{"compound": "Pb2Cd5Te7", "space_group": "P1", "system": "neutral Te vacancy (site 1 of 7), 28-atom cell", "method": "DFT (PBEsol)", "average outward displacement of the defect's nearest neighbors [Å]": -0.239, "largest displacement magnitude among host-lattice atoms [Å]": 0.868}
{"compound": "trigonal Sn2Sc6Ge", "space_group": "P31m", "system": "neutral Sn antisite on the Sc site (SnSc) (12-fold site), 27 atoms per supercell", "method": "DFT (r2SCAN)", "average outward displacement of the defect's nearest neighbors [Å]": 0.007, "largest displacement magnitude among host-lattice atoms [Å]": 0.268}
{"compound": "orthorhombic SnCuAsS4", "space_group": "Imma", "system": "neutral vacant Sn site (VSn), 28 atoms per supercell", "method": "DFT (r2SCAN)", "average outward displacement of the defect's nearest neighbors [Å]": -0.082, "largest displacement magnitude among host-lattice atoms [Å]": 0.923}
{"compound": "tetragonal Co2RuTa", "space_group": "I4/mmm", "system": "neutral vacant Ta site (VTa), 32 atoms per supercell", "method": "DFT (r2SCAN)", "average outward displacement of the defect's nearest neighbors [Å]": -0.090, "largest displacement magnitude among host-lattice atoms [Å]": 0.138}
{"compound": "cubic ordered PuSe0.25S0.75", "space_group": "Pm-3m", "system": "neutral vacant Se site (VSe), 32 atoms per supercell", "method": "DFT (PBEsol)", "average outward displacement of the defect's nearest neighbors [Å]": -0.173, "largest displacement magnitude among host-lattice atoms [Å]": 0.173}
{"compound": "Ca4Au5Si3", "space_group": "Cm", "system": "neutral Si vacancy (site 1 of 3), 36-atom cell", "method": "DFT (r2SCAN)", "average outward displacement of the defect's nearest neighbors [Å]": 0.198, "largest displacement magnitude among host-lattice atoms [Å]": 0.315}
{"compound": "AuSb2F12", "space_group": "P-1", "system": "neutral F vacancy (site 6 of 6), 30-atom cell", "method": "rVV10", "average outward displacement of the defect's nearest neighbors [Å]": 0.306, "largest displacement magnitude among host-lattice atoms [Å]": 0.414}
{"compound": "rhombohedral NbZr6C7", "space_group": "R-3m", "system": "neutral vacant Zr site (VZr) (site 1 of 3), 42 atoms per supercell", "method": "DFT (r2SCAN)", "remark": "doubtful: the cell's symmetry or starting geometry may have kept it from a lower structure", "average outward displacement of the defect's nearest neighbors [Å]": 0.140, "largest displacement magnitude among host-lattice atoms [Å]": 0.144}
{"compound": "monoclinic PdMnO4", "space_group": "P21/c", "system": "neutral vacant O site (VO) (next to 2 Mn and 1 Pd), 36 atoms per supercell", "method": "DFT (r2SCAN)", "average outward displacement of the defect's nearest neighbors [Å]": 0.059, "largest displacement magnitude among host-lattice atoms [Å]": 0.202}
{"compound": "Ta2Nb4CN5", "space_group": "C2/m", "system": "neutral C-on-N antisite (next to 5 Nb and 1 Ta), 36-atom cell", "method": "DFT (r2SCAN)", "average outward displacement of the defect's nearest neighbors [Å]": -0.008, "largest displacement magnitude among host-lattice atoms [Å]": 0.014}
{"compound": "tetragonal InSc2N3", "space_group": "P4/mmm", "system": "neutral vacant Sc site (VSc) (site 2 of 3), 48 atoms per supercell", "method": "DFT (r2SCAN)", "average outward displacement of the defect's nearest neighbors [Å]": 0.140, "largest displacement magnitude among host-lattice atoms [Å]": 0.191}
{"compound": "tetragonal Co2Fe", "space_group": "P4/mmm", "system": "neutral vacant Co site (VCo) (next to 8 Fe), 24 atoms per supercell", "method": "DFT (r2SCAN)", "average outward displacement of the defect's nearest neighbors [Å]": -0.062, "largest displacement magnitude among host-lattice atoms [Å]": 0.062}
{"compound": "rhombohedral CoV3Ta2", "space_group": "R-3m", "system": "neutral vacant vanadium site (Va_V), 24 atoms per supercell", "method": "DFT (r2SCAN)", "average outward displacement of the defect's nearest neighbors [Å]": -0.097, "largest displacement magnitude among host-lattice atoms [Å]": 0.146}
{"compound": "tetragonal GaZn3Ag12", "space_group": "P4/mmm", "system": "neutral Ag antisite on the Zn site (AgZn) (site 1 of 2), 32 atoms per supercell", "method": "DFT (r2SCAN)", "average outward displacement of the defect's nearest neighbors [Å]": 0.024, "largest displacement magnitude among host-lattice atoms [Å]": 0.037}
{"compound": "monoclinic ordered Ga0.75Al0.25P0.5As0.5", "space_group": "Pm", "system": "neutral vacant Ga site (VGa) (site 1 of 3), 32 atoms per supercell", "method": "DFT (r2SCAN)", "average outward displacement of the defect's nearest neighbors [Å]": -0.049, "largest displacement magnitude among host-lattice atoms [Å]": 0.106}
{"compound": "trigonal Zn2Hg3MgTe6", "space_group": "P3m1", "system": "neutral Te antisite on the Hg site (TeHg) (site 3 of 3), 36 atoms per supercell", "method": "DFT (PBEsol)", "average outward displacement of the defect's nearest neighbors [Å]": 0.140, "largest displacement magnitude among host-lattice atoms [Å]": 0.633}
{"compound": "rhombohedral Hf2CSn", "space_group": "R-3m", "system": "neutral vacant Hf site (VHf), 28 atoms per supercell", "method": "DFT (r2SCAN)", "average outward displacement of the defect's nearest neighbors [Å]": 0.112, "largest displacement magnitude among host-lattice atoms [Å]": 0.114}
{"compound": "tetragonal Ga2PtRu", "space_group": "P4/mmm", "system": "neutral Ru antisite on the Ga site (RuGa), 32 atoms per supercell", "method": "DFT (r2SCAN)", "average outward displacement of the defect's nearest neighbors [Å]": 0.000, "largest displacement magnitude among host-lattice atoms [Å]": 0.103}
{"compound": "trigonal GaIn2P2As", "space_group": "P-3m1", "system": "neutral vacant P site (VP), 24 atoms per supercell", "method": "DFT (PBEsol)", "average outward displacement of the defect's nearest neighbors [Å]": 0.127, "largest displacement magnitude among host-lattice atoms [Å]": 0.189}
{"compound": "Fe2CoPt5Ni2", "space_group": "P2/m", "system": "neutral Pt vacancy (next to 6 Fe, 2 Ni and 4 Pt), 40-atom cell", "method": "DFT (PBEsol)", "average outward displacement of the defect's nearest neighbors [Å]": -0.052, "largest displacement magnitude among host-lattice atoms [Å]": 0.092}
{"compound": "monoclinic Al2Ga3InAs6", "space_group": "Pm", "system": "neutral vacant Ga site (VGa) (site 2 of 3), 48 atoms per supercell", "method": "DFT (r2SCAN)", "average outward displacement of the defect's nearest neighbors [Å]": -0.140, "largest displacement magnitude among host-lattice atoms [Å]": 0.223}
{"compound": "Sc3Rh4Ga", "space_group": "R-3m", "system": "neutral Ga-on-Sc antisite (14-fold site), 32-atom cell", "method": "DFT (r2SCAN)", "average outward displacement of the defect's nearest neighbors [Å]": -0.040, "largest displacement magnitude among host-lattice atoms [Å]": 0.169}
{"compound": "orthorhombic V2Hf2C3N", "space_group": "Pmmm", "system": "neutral vacant vanadium site (Va_V) (next to 4 C and 2 N), 32 atoms per supercell", "method": "DFT (r2SCAN)", "average outward displacement of the defect's nearest neighbors [Å]": 0.134, "largest displacement magnitude among host-lattice atoms [Å]": 0.188}
{"compound": "monoclinic Al6Cu6Ca", "space_group": "C2/m", "system": "neutral Al antisite on the Cu site (AlCu) (site 1 of 2), 26 atoms per supercell", "method": "DFT (r2SCAN)", "average outward displacement of the defect's nearest neighbors [Å]": 0.044, "largest displacement magnitude among host-lattice atoms [Å]": 0.107}
{"compound": "cubic NbCoSr2O6", "space_group": "Fm-3m", "system": "neutral vacant Sr site (VSr), 40 atoms per supercell", "method": "DFT (r2SCAN)", "remark": "doubtful: the cells may be in different spin or electronic states, so their differences needn't come from the stated change", "average outward displacement of the defect's nearest neighbors [Å]": 0.076, "largest displacement magnitude among host-lattice atoms [Å]": 0.129}
{"compound": "trigonal Cd2OS", "space_group": "P3m1", "system": "neutral vacant S site (VS), 36 atoms per supercell", "method": "DFT (r2SCAN)", "average outward displacement of the defect's nearest neighbors [Å]": -0.272, "largest displacement magnitude among host-lattice atoms [Å]": 0.517}
{"compound": "tetragonal Pd3Ti5", "space_group": "P4/mmm", "system": "neutral Pd antisite on the Ti site (PdTi) (site 2 of 3), 32 atoms per supercell", "method": "DFT (r2SCAN)", "average outward displacement of the defect's nearest neighbors [Å]": 0.016, "largest displacement magnitude among host-lattice atoms [Å]": 0.137}
{"compound": "trigonal LiNaSiH6", "space_group": "P312", "system": "neutral Na antisite on the Si site (NaSi), 72 atoms per supercell", "method": "DFT (r2SCAN)", "average outward displacement of the defect's nearest neighbors [Å]": 0.377, "largest displacement magnitude among host-lattice atoms [Å]": 0.988}
{"compound": "rhombohedral InAu4P10", "space_group": "R3m", "system": "neutral vacant P site (VP) (site 3 of 4), 30 atoms per supercell", "method": "DFT (r2SCAN)", "average outward displacement of the defect's nearest neighbors [Å]": -0.062, "largest displacement magnitude among host-lattice atoms [Å]": 0.309}
{"compound": "tetragonal SnAg2CaS4", "space_group": "I-42m", "system": "neutral vacant Ag site (VAg), 32 atoms per supercell", "method": "DFT (r2SCAN)", "average outward displacement of the defect's nearest neighbors [Å]": -0.186, "largest displacement magnitude among host-lattice atoms [Å]": 0.299}
{"compound": "trigonal SnSi6C", "space_group": "P3m1", "system": "neutral vacant Si site (VSi) (site 2 of 6), 32 atoms per supercell", "method": "DFT (r2SCAN)", "average outward displacement of the defect's nearest neighbors [Å]": -0.187, "largest displacement magnitude among host-lattice atoms [Å]": 0.312}
{"compound": "triclinic V3S5", "space_group": "P1", "system": "neutral vacant S site (Va_S) (site 6 of 10), 32 atoms per supercell", "method": "DFT (r2SCAN)", "remark": "doubtful", "average outward displacement of the defect's nearest neighbors [Å]": 0.181, "largest displacement magnitude among host-lattice atoms [Å]": 0.245}